Relaxed structures from a DFT study of an As vacancy near the interface of Al2O3 on Ga-terminated GaAs(001)

They can include metastable forms and reference structures, such as a clean host or a free molecule. Learned potentials proposed many of the starting structures, and made any amorphous part.

A periodic cell (Al56As47Ga56H2O95, charge -4, net moment 1 μB), relaxed in r2SCAN:
256
Lattice="11.3358 0 0 0 11.3358 0 -0.0466 0.1965 31.2178" pbc="T T T"
Ga 8.619 8.725 0.121
O 1.735 4.07 0.231
Ga 2.552 8.801 0.242
Ga 8.17 2.743 0.289
Ga 0.116 11.233 0.338
Ga 5.799 5.489 0.358
Ga 5.242 0.465 0.492
Ga 2.84 2.891 1
As 9.836 4.267 1.386
As 1.244 7.115 1.479
As 7.065 7.256 1.498
As 4.087 10.036 1.704
As 9.867 10.025 1.747
As 1.334 1.297 1.931
As 6.947 1.43 1.877
As 4.356 4.416 1.977
Ga 8.449 5.687 2.918
Ga 11.171 2.885 3.02
Ga 5.572 8.558 3.014
Ga 2.684 5.828 3.073
Ga 11.281 8.493 3.061
Ga 8.419 11.339 3.223
Ga 2.765 11.302 3.315
Ga 5.678 2.924 3.354
As 1.297 4.297 4.453
As 9.826 7.077 4.456
As 4.15 7.19 4.511
As 6.958 9.908 4.546
As 4.172 1.464 4.637
As 9.814 1.493 4.559
As 7.115 4.388 4.592
As 1.296 9.881 4.606
Ga 5.567 5.748 5.938
Ga 11.233 5.683 5.93
Ga 8.402 8.474 5.939
Ga 2.686 2.897 5.972
Ga 8.43 2.888 6.016
Ga 2.745 8.522 6.017
Ga 5.577 11.352 6.023
Ga 11.207 11.355 5.965
As 4.151 4.308 7.344
As 1.276 1.443 7.38
As 6.997 1.452 7.395
As 9.839 4.287 7.411
As 1.306 7.095 7.377
As 6.977 7.107 7.402
As 9.798 9.92 7.359
As 4.13 9.954 7.428
Ga 11.2 2.834 8.849
Ga 5.537 2.862 8.791
Ga 2.735 5.697 8.798
Ga 8.386 5.667 8.844
Ga 5.577 8.548 8.837
Ga 11.216 8.513 8.809
Ga 8.4 11.342 8.812
Ga 2.667 11.357 8.843
As 4.109 1.452 10.188
As 6.968 4.216 10.243
As 1.311 4.271 10.182
As 4.13 7.132 10.211
As 9.805 7.105 10.219
As 6.999 9.956 10.234
As 9.787 1.396 10.268
As 1.229 9.948 10.271
Ga 2.674 2.84 11.619
Ga 5.56 5.701 11.614
Ga 11.235 5.673 11.615
Ga 5.546 11.398 11.614
Ga 8.316 2.733 11.747
Ga 2.69 8.53 11.668
Ga 8.457 8.561 11.685
Ga 11.103 11.298 11.813
As 9.839 4.212 12.986
As 4.073 4.305 12.955
As 6.988 7.119 12.981
As 4.165 9.959 12.995
As 1.288 1.455 13.078
As 1.263 7.096 13.057
As 6.882 1.31 13.207
As 9.608 9.982 13.292
Ga 8.507 5.743 14.324
Ga 2.833 0.099 14.436
Ga 5.43 2.905 14.395
Ga 2.722 5.678 14.448
Ga 11.168 2.842 14.546
Ga 11.195 8.542 14.505
Ga 5.769 8.704 14.459
Ga 7.239 10.743 15.109
As 6.996 4.352 15.593
As 9.711 1.248 15.729
As 4.179 7.133 15.733
As 1.533 9.925 15.782
As 1.274 4.311 15.946
As 9.74 7.121 15.905
As 4.049 1.618 15.987
Ga 8.31 2.826 16.885
Ga 0.151 0.182 16.991
Ga 5.993 0.448 17.055
Ga 5.702 5.775 17.065
Ga 0.082 6.02 17.323
Ga 2.802 8.358 17.385
Ga 8.089 8.508 17.465
Ga 2.325 2.738 17.561
O 1.06 7.63 17.881
O 6.945 1.876 17.952
O 6.678 7.106 17.951
H 5.011 4.726 18.091
O 1.232 1.286 18.197
O 8.77 3.676 18.461
O 11.198 10.393 18.474
O 4.968 11.114 18.525
O 4.296 8.348 18.611
O 11.304 5.068 18.929
Al -0.018 8.679 18.854
O 2.804 3.89 18.984
O 9.767 7.81 18.965
O 2.334 10.115 19.271
Al 7.597 2.5 19.509
Al 5.897 7.625 19.493
Al 1.132 11.35 19.547
Al 10.073 3.902 19.687
Al 3.981 9.74 19.676
Al 5.345 0.738 19.899
Al 4.439 4.047 19.979
O 6.453 3.826 20.117
Al 1.43 4.748 20.089
O 5.013 6.109 20.24
O 7.02 0.73 20.303
O 1.934 6.585 20.28
O 9.143 2.383 20.399
O 0.358 3.183 20.395
O 7.427 6.954 20.409
O 4.448 2.184 20.498
Al 8.998 7.676 20.529
O 6.147 9.268 20.461
O 0.212 8.695 20.66
Al 7.277 5.259 20.81
O 10.953 11.359 20.793
O 9.104 4.965 20.88
O 1.922 0.942 21.033
Al 3.53 6.723 20.987
O 3.839 8.477 21.13
O 8.844 9.377 21.073
O 4.404 11.006 21.057
O 3.188 4.644 21.24
Al 7.417 10.484 21.158
Al 9.774 1.168 21.377
Al 0.656 7.106 21.416
Al 3.54 1.127 21.645
Al 10.504 9.834 21.553
Al 0.948 2.236 21.708
O 0.399 5.315 21.692
O 10.002 7.185 22.043
Al 5.08 9.304 22.137
O 8.621 0.251 22.239
Al 10.067 5.306 22.386
O 6.805 5.26 22.54
O 10.807 1.859 22.667
O 6.524 10.346 22.818
O 2.12 2.879 22.865
O 3.574 6.58 22.883
Al 2.983 4.545 22.999
O 1.112 7.707 23.046
O 6.05 7.905 23.025
O 6.71 2.168 23.238
O 9.067 3.905 23.337
Al 5.413 6.219 23.292
O 10.785 9.734 23.32
O 4.022 0.909 23.352
Al 7.277 3.847 23.502
O 3.764 9.468 23.549
O 4.641 4.409 23.602
Al 7.677 0.383 23.726
Al 10.711 7.674 23.796
Al 2.717 7.965 23.759
Al 9.873 2.499 24.015
O 10.664 5.881 24.037
Al 7.142 8.919 24.054
Al 5.344 1.685 24.214
O 1.53 0.757 24.27
Al 0.411 10.739 24.446
Al 3.104 10.96 24.38
Al 1.56 2.661 24.603
O 2.058 4.539 24.578
O 8.247 10.244 24.587
O 8.795 7.859 24.66
O 8.77 1.442 24.834
O 11.179 3.135 24.988
O 1.795 9.76 24.988
O 5.299 6.327 25.057
O 6.417 0.554 25.171
O 6.823 4.251 25.152
Al 5.006 4.499 25.376
Al 10.898 4.857 25.396
O 4.678 2.687 25.483
O 2.388 7.256 25.471
Al 9.511 9.43 25.466
O 11.05 8.226 25.553
O 6.112 9.002 25.602
O 10.634 10.833 25.801
O 3.994 11.447 25.881
Al 2.274 5.536 26.025
Al 1.366 8.53 26.191
O 9.404 5.162 26.32
Al 5.858 7.377 26.314
Al 5.646 10.578 26.332
Al 7.794 1.195 26.39
O 2.042 2.359 26.366
Al 8.972 7.145 26.461
Al 3.709 1.767 26.571
Al 7.611 4.613 26.709
O 3.782 4.912 26.651
O 0.646 5.297 26.739
O 7.348 6.551 26.787
O 7.92 2.823 27.032
O 8.888 8.96 27.061
Al 10.543 11.137 27.529
O 6.677 0.204 27.579
O 4.64 7.276 27.589
O 2.088 9.061 27.736
O 9.08 0.733 27.77
Al 0.867 2.344 27.75
O 6.07 4.571 27.805
O 4.813 9.888 27.81
O 0.703 0.601 28.007
O 10.675 3.195 27.969
O 9.957 6.963 27.954
Al 10.415 5.223 28.074
O 4.342 1.71 28.194
Al 4.53 5.577 28.27
Al 9.017 2.69 28.417
Al 3.744 8.578 28.371
O 11.006 9.748 28.487
O 8.636 4.555 28.737
Al 9.647 8.599 28.726
Al 4.815 11.349 28.754
Al 1.416 10.383 28.913
O 1.866 2.879 29.095
O 3.045 5.42 29.115
Al 7.678 11.506 29.195
Al 6.963 4.879 29.306
O 3.01 11.328 29.273
Al 3.13 1.754 29.521
O 0.113 5.372 29.545
O 8.405 9.907 29.67
Al 1.718 4.611 29.787
O 5.689 6.046 29.753
O 8.276 1.876 29.856
O 3.501 8.52 30.047
O 5.992 11.482 30.061
H 10.764 0.938 30.413
O 9.734 7.786 30.398
O 1.168 10.141 30.691
O 6.896 4.208 30.923
O 3.931 1.983 31.045
Ga 10.793 6.297 31.097

A periodic cell (Al56As47Ga56H2O95, charge -4, net moment 1 μB), relaxed in r2SCAN:
256
Lattice="11.3358 0 0 0 11.3358 0 -0.0466 0.1965 31.2178" pbc="T T T"
Ga 8.638 8.724 0.121
O 1.738 4.043 0.238
Ga 2.569 8.784 0.25
Ga 8.191 2.741 0.277
Ga 5.824 5.472 0.339
Ga 0.143 11.221 0.339
Ga 5.265 0.459 0.506
Ga 2.858 2.883 1.015
As 9.866 4.254 1.375
As 1.269 7.094 1.474
As 7.091 7.239 1.482
As 4.116 10.02 1.703
As 9.899 10.014 1.743
As 1.364 1.277 1.937
As 6.984 1.424 1.872
As 4.389 4.406 1.968
Ga 8.488 5.679 2.903
Ga 11.199 2.87 3.011
Ga 5.609 8.544 3.002
Ga 2.721 5.821 3.063
Ga 11.32 8.481 3.052
Ga 8.462 11.334 3.212
Ga 5.716 2.918 3.344
Ga 2.807 11.289 3.314
As 1.342 4.279 4.435
As 9.867 7.066 4.443
As 4.195 7.171 4.498
As 7.009 9.894 4.523
As 4.221 1.452 4.627
As 9.861 1.476 4.556
As 7.159 4.379 4.579
As 1.34 9.863 4.598
Ga 5.617 5.74 5.928
Ga 11.284 5.67 5.906
Ga 8.452 8.469 5.922
Ga 2.737 2.888 5.955
Ga 8.481 2.879 5.999
Ga 2.796 8.504 6.001
Ga 5.641 11.338 5.998
Ga 11.266 11.345 5.957
As 4.204 4.294 7.331
As 9.855 9.911 7.344
As 1.349 1.425 7.369
As 7.053 1.442 7.377
As 9.898 4.277 7.385
As 1.36 7.073 7.358
As 7.032 7.101 7.384
As 4.21 9.927 7.392
Ga 11.271 2.832 8.815
Ga 5.596 2.851 8.775
Ga 2.793 5.682 8.786
Ga 8.439 5.655 8.81
Ga 5.636 8.531 8.828
Ga 11.275 8.497 8.782
Ga 2.772 11.33 8.802
Ga 8.469 11.345 8.794
As 4.199 1.417 10.176
As 9.855 1.417 10.238
As 7.025 4.217 10.214
As 1.375 4.253 10.167
As 4.199 7.105 10.207
As 9.852 7.089 10.185
As 1.349 9.909 10.208
As 7.06 9.957 10.212
Ga 2.751 2.803 11.582
Ga 5.62 5.673 11.62
Ga 11.284 5.667 11.582
Ga 8.481 8.528 11.639
Ga 5.657 11.399 11.639
Ga 8.384 2.768 11.724
Ga 2.766 8.495 11.672
Ga 11.268 11.318 11.67
As 4.15 4.218 12.949
As 1.358 1.435 13.043
As 9.894 4.24 12.982
As 1.347 7.013 13.04
As 7.035 7.108 12.99
As 4.226 9.976 12.986
As 9.884 9.904 13.081
As 7.036 1.32 13.215
Ga 2.896 0.113 14.441
Ga 5.532 2.885 14.437
Ga 2.607 5.401 14.442
Ga 8.617 5.794 14.378
Ga 5.578 8.519 14.425
Ga 11.258 2.855 14.496
Ga 11.312 8.464 14.497
Ga 8.266 10.861 14.795
As 7.037 4.434 15.616
As 4.058 6.945 15.56
As 9.8 1.319 15.763
As 1.602 9.91 15.761
As 9.617 7.412 15.912
As 4.14 1.577 16.019
As 1.097 4.329 16.026
Ga 6.676 9.378 16.397
Ga 8.173 2.752 16.889
Ga 5.808 6.093 16.97
Ga 0.173 11.433 16.986
Ga 2.881 8.216 17.22
Ga 5.763 0.162 17.314
Ga 2.274 2.73 17.506
O 6.551 7.76 17.645
Ga 10.993 6.506 17.698
O 6.877 1.725 17.941
O 1.204 7.692 17.926
O 1.222 1.262 18.174
H 5.236 5.29 18.184
O 8.599 3.615 18.468
O 11.095 10.432 18.496
O 4.142 8.398 18.634
O 4.547 11.149 18.775
O 11.153 5.036 18.858
O 2.761 3.787 19.075
O 10.313 7.652 19.128
Al 0.451 8.871 19.06
Al 5.957 7.849 19.374
O 1.997 10.01 19.419
Al 7.431 2.461 19.504
Al 0.971 0.123 19.583
Al 9.879 3.923 19.687
Al 3.681 9.694 19.768
Al 1.223 4.763 19.985
O 7.543 7.011 20.019
Al 4.316 3.726 20.097
O 6.218 3.816 20.053
Al 5.187 0.575 20.163
O 6.892 0.68 20.347
O 0.215 3.167 20.329
O 5.249 6.405 20.349
O 1.937 6.496 20.326
Al 9.119 7.624 20.41
O 8.953 2.413 20.462
O 6.102 9.331 20.483
O 4.359 2.054 20.733
Al 6.945 5.449 20.666
O 8.963 5.037 20.831
O 10.845 11.399 20.797
O 0.307 8.785 20.88
O 1.805 0.977 21.031
Al 3.599 6.659 20.978
O 8.85 9.339 20.962
O 3.717 8.451 21.188
Al 7.413 10.439 21.178
O 3.473 4.71 21.295
O 4.185 10.907 21.28
Al 9.681 1.207 21.384
Al 0.637 7.096 21.456
O 0.305 5.283 21.63
Al 10.447 9.862 21.598
Al 0.857 2.306 21.679
Al 3.341 1.104 21.848
O 9.983 7.192 22.039
O 8.601 0.188 22.237
Al 4.992 9.312 22.17
Al 9.955 5.317 22.338
O 6.736 5.305 22.466
O 10.744 1.906 22.648
O 2.15 2.859 22.791
O 6.494 10.342 22.833
O 3.585 6.537 22.933
Al 3.076 4.542 23.018
O 6.019 7.923 23.038
O 1.093 7.632 23.113
O 6.685 2.166 23.225
O 9.006 3.917 23.291
Al 5.413 6.239 23.326
Al 7.213 3.879 23.431
O 10.732 9.728 23.373
O 3.977 0.91 23.495
O 3.726 9.43 23.638
Al 7.643 0.377 23.728
O 4.692 4.348 23.684
Al 10.676 7.65 23.806
Al 2.707 7.91 23.777
Al 9.824 2.539 24.009
O 10.614 5.854 24.004
Al 7.107 8.929 24.07
O 1.497 0.756 24.244
Al 5.345 1.718 24.254
O 2.078 4.505 24.548
Al 0.381 10.742 24.469
Al 3.085 10.922 24.485
Al 1.555 2.648 24.582
O 8.216 10.247 24.602
O 8.78 7.861 24.656
O 8.753 1.442 24.815
O 11.172 3.142 24.952
O 6.869 4.27 25.122
O 5.318 6.321 25.09
O 1.746 9.788 25.076
O 6.402 0.553 25.18
Al 10.898 4.861 25.372
Al 5.061 4.49 25.453
O 2.379 7.244 25.494
Al 9.496 9.433 25.456
O 4.744 2.679 25.581
O 11.024 8.189 25.576
O 6.104 9.001 25.628
O 10.601 10.838 25.813
Al 2.278 5.515 26.006
O 3.978 11.426 25.969
Al 1.341 8.504 26.224
O 2.046 2.349 26.35
O 9.422 5.162 26.316
Al 5.878 7.376 26.344
Al 7.792 1.191 26.384
Al 5.648 10.576 26.367
Al 8.998 7.153 26.46
Al 3.715 1.766 26.613
Al 7.646 4.616 26.685
O 3.77 4.905 26.663
O 0.653 5.282 26.711
O 7.376 6.554 26.8
O 7.928 2.821 27.017
O 8.889 8.959 27.063
Al 10.542 11.132 27.538
O 6.691 0.203 27.584
O 4.645 7.267 27.6
Al 0.875 2.331 27.745
O 9.086 0.739 27.772
O 6.069 4.573 27.755
O 2.093 9.031 27.765
O 4.836 9.871 27.853
O 0.712 0.589 28.002
O 10.685 3.186 27.954
O 9.975 6.958 27.956
Al 10.424 5.213 28.063
O 4.342 1.704 28.237
Al 4.522 5.571 28.272
Al 9.026 2.676 28.402
Al 3.754 8.564 28.392
O 11.011 9.741 28.486
O 8.64 4.545 28.714
Al 9.65 8.593 28.723
Al 4.804 11.337 28.786
Al 1.416 10.366 28.919
O 1.867 2.864 29.095
O 3.054 5.402 29.139
Al 7.682 11.505 29.199
Al 6.965 4.858 29.272
O 3.004 11.313 29.293
Al 3.122 1.741 29.55
O 0.121 5.355 29.535
O 5.698 6.021 29.733
O 8.413 9.909 29.674
Al 1.721 4.593 29.795
O 8.289 1.874 29.85
O 3.534 8.498 30.07
O 6.003 11.479 30.071
H 10.8 0.932 30.413
O 9.741 7.786 30.39
O 1.176 10.112 30.695
O 6.911 4.193 30.894
O 3.941 1.967 31.063
Ga 10.798 6.293 31.084

A periodic cell (Al56As47Ga56H2O95, charge -3), relaxed in r2SCAN:
256
Lattice="11.3358 0 0 0 11.3358 0 -0.0466 0.1965 31.2178" pbc="T T T"
Ga 8.665 8.703 0.148
O 1.716 4.068 0.233
Ga 2.579 8.828 0.223
Ga 8.164 2.752 0.259
Ga 5.799 5.503 0.316
Ga 0.134 11.257 0.307
Ga 5.268 0.474 0.486
Ga 2.854 2.903 0.986
As 9.817 4.295 1.369
As 1.264 7.155 1.458
As 7.066 7.265 1.473
As 4.104 10.055 1.694
As 9.894 10.058 1.726
As 1.334 1.327 1.913
As 6.964 1.462 1.866
As 4.367 4.441 1.942
Ga 8.458 5.734 2.923
Ga 11.21 2.955 2.999
Ga 2.692 5.84 3.042
Ga 5.609 8.599 3.005
Ga 11.293 8.526 3.054
Ga 8.443 0.036 3.197
Ga 5.691 2.961 3.336
Ga 2.781 11.337 3.302
As 1.322 4.339 4.439
As 9.848 7.114 4.439
As 9.835 1.55 4.502
As 4.161 7.221 4.454
As 6.994 9.948 4.524
As 4.195 1.499 4.611
As 7.129 4.425 4.565
As 1.318 9.911 4.581
Ga 11.244 0.078 5.93
Ga 11.26 5.727 5.92
Ga 5.585 5.795 5.912
Ga 8.439 8.524 5.925
Ga 5.614 0.062 5.999
Ga 2.72 2.93 5.955
Ga 8.46 2.931 5.99
Ga 2.782 8.561 5.991
As 4.177 4.352 7.315
As 1.345 7.133 7.347
As 9.839 9.978 7.326
As 1.314 1.483 7.353
As 7.032 1.498 7.367
As 9.873 4.324 7.377
As 7.003 7.163 7.361
As 4.182 9.99 7.386
Ga 2.734 0.059 8.803
Ga 8.444 0.058 8.798
Ga 5.571 2.914 8.775
Ga 11.227 2.868 8.827
Ga 2.769 5.739 8.787
Ga 8.416 5.72 8.793
Ga 5.623 8.602 8.828
Ga 11.272 8.57 8.786
As 9.824 1.447 10.248
As 4.166 1.474 10.164
As 1.346 4.3 10.152
As 7.004 4.294 10.193
As 9.838 7.15 10.164
As 4.173 7.179 10.187
As 1.323 9.986 10.229
As 7.048 10.006 10.22
Ga 5.658 0.154 11.646
Ga 2.711 2.856 11.583
Ga 11.264 5.718 11.572
Ga 5.603 5.761 11.596
Ga 8.297 2.784 11.703
Ga 2.773 8.582 11.675
Ga 8.54 8.628 11.667
Ga 11.186 11.314 11.745
As 9.863 4.246 12.927
As 4.12 4.316 12.904
As 1.319 7.109 13.019
As 7.023 7.199 12.968
As 4.261 10.018 13.011
As 1.323 1.484 13.056
As 7.035 1.352 13.226
As 9.708 10.071 13.221
Ga 5.505 2.918 14.319
Ga 8.48 5.721 14.261
Ga 2.874 0.135 14.429
Ga 2.71 5.61 14.389
Ga 11.271 8.622 14.403
Ga 11.144 2.846 14.519
Ga 5.714 8.655 14.517
As 6.998 4.375 15.598
As 9.693 1.239 15.662
As 4.155 7.051 15.668
As 9.861 7.055 15.766
As 1.571 9.947 15.774
As 1.289 4.282 15.929
As 4.08 1.683 15.954
Ga 6.943 9.819 16.336
Ga 0.133 0.213 16.935
Ga 8.253 2.766 16.865
Ga 5.712 5.822 17.056
Ga 5.751 0.402 17.192
Ga 0.131 6.004 17.252
Ga 2.83 8.285 17.277
Ga 8.397 8.166 17.383
Ga 2.337 2.701 17.534
O 6.856 1.843 17.929
O 6.703 7.229 17.901
O 1.078 7.61 17.86
H 4.978 4.9 18.134
O 1.243 1.267 18.171
O 8.638 3.677 18.44
O 11.095 10.454 18.417
O 4.231 8.394 18.6
O 4.62 11.16 18.661
O 9.719 7.966 18.833
Al 0.1 8.772 18.819
O 11.198 5.097 18.874
O 2.759 3.801 19.053
O 2.041 9.969 19.397
Al 7.478 2.49 19.485
Al 5.952 7.745 19.493
Al 1.019 11.39 19.534
Al 9.931 3.916 19.658
Al 3.73 9.691 19.727
Al 4.371 3.795 20.045
Al 1.288 4.742 19.993
Al 5.22 0.606 20.055
O 6.301 3.81 20.103
O 6.917 0.694 20.31
O 0.26 3.177 20.32
O 5.214 6.288 20.339
O 1.964 6.493 20.29
O 7.515 7.027 20.309
O 9.041 2.36 20.36
Al 9.075 7.718 20.493
O 6.125 9.319 20.476
O 4.379 2.077 20.639
O 0.071 8.588 20.632
Al 7.056 5.377 20.743
O 8.988 4.963 20.846
O 10.887 11.344 20.773
O 1.833 0.954 21.006
Al 3.598 6.637 20.984
O 8.827 9.391 21.072
O 3.762 8.432 21.152
Al 7.398 10.487 21.189
O 4.236 10.916 21.189
Al 9.72 1.177 21.348
O 3.416 4.675 21.275
Al 0.671 7.058 21.408
O 0.323 5.286 21.623
Al 10.478 9.827 21.559
Al 0.891 2.283 21.656
Al 3.395 1.097 21.767
O 9.946 7.161 22.057
Al 5.013 9.311 22.142
O 8.585 0.261 22.236
Al 9.975 5.297 22.343
O 6.769 5.284 22.52
O 10.769 1.886 22.621
O 2.144 2.853 22.793
O 6.488 10.354 22.835
O 3.582 6.534 22.915
Al 3.063 4.518 23.005
O 1.1 7.679 23.028
O 6.018 7.918 23.029
O 6.694 2.157 23.241
O 9.029 3.899 23.312
Al 5.418 6.228 23.317
O 10.787 9.724 23.312
O 3.991 0.898 23.435
Al 7.237 3.855 23.465
O 3.731 9.437 23.587
Al 7.658 0.384 23.733
O 4.683 4.356 23.662
Al 2.71 7.921 23.742
Al 10.682 7.635 23.787
Al 9.846 2.502 23.992
O 10.655 5.843 24.006
Al 7.113 8.926 24.047
O 1.507 0.749 24.247
Al 5.341 1.692 24.239
Al 0.393 10.731 24.448
Al 3.09 10.926 24.438
O 2.075 4.494 24.546
Al 1.558 2.637 24.573
O 8.241 10.232 24.573
O 8.789 7.843 24.668
O 8.768 1.433 24.833
O 11.175 3.119 24.956
O 1.764 9.771 25.036
O 6.857 4.246 25.143
O 5.323 6.312 25.081
O 6.415 0.545 25.188
Al 5.046 4.481 25.427
Al 10.898 4.84 25.376
O 4.723 2.671 25.546
O 2.371 7.233 25.454
Al 9.495 9.413 25.462
O 11.039 8.19 25.551
O 6.117 8.994 25.614
O 10.614 10.815 25.8
O 3.987 11.422 25.93
Al 2.276 5.508 25.992
Al 1.355 8.503 26.194
O 2.045 2.341 26.349
O 9.422 5.155 26.324
Al 5.88 7.37 26.33
Al 5.65 10.565 26.345
Al 7.795 1.187 26.392
Al 8.992 7.139 26.468
Al 3.713 1.754 26.591
Al 7.638 4.604 26.692
O 3.771 4.902 26.654
O 0.654 5.27 26.721
O 7.37 6.544 26.811
O 7.935 2.811 27.037
O 8.903 8.952 27.076
Al 10.544 11.108 27.527
O 6.686 0.19 27.594
O 4.638 7.264 27.582
Al 0.876 2.323 27.737
O 2.094 9.034 27.74
O 9.084 0.709 27.788
O 6.071 4.562 27.773
O 4.837 9.868 27.832
O 0.709 0.579 27.991
O 10.69 3.185 27.973
O 9.968 6.948 27.972
Al 10.425 5.206 28.072
O 4.356 1.705 28.213
Al 4.527 5.568 28.257
Al 9.031 2.675 28.419
Al 3.754 8.567 28.371
O 11.016 9.73 28.501
O 8.65 4.541 28.739
Al 9.667 8.573 28.744
Al 4.842 11.343 28.755
Al 1.428 10.372 28.898
O 1.868 2.856 29.093
O 3.075 5.385 29.149
Al 7.704 11.476 29.197
Al 6.971 4.88 29.271
O 3.026 11.31 29.27
Al 3.137 1.735 29.523
O 0.122 5.371 29.559
O 5.712 6.06 29.718
O 8.427 9.858 29.692
Al 1.727 4.586 29.783
O 8.297 1.863 29.863
O 3.522 8.497 30.05
O 6.018 11.469 30.069
H 10.788 0.957 30.379
O 9.786 7.737 30.445
O 1.183 10.152 30.684
O 6.897 4.218 30.895
O 3.937 1.975 31.047
Ga 10.863 6.269 31.126
